[PBEsol] F diffusion along the Σ5 (210)[001] symmetric tilt grain boundary in bcc Mo (remark: the same calculation in r2SCAN missed its lab check): energy change on segregation from the lowest-energy site in bulk Mo (negative if energetically favourable) = -2.52 eV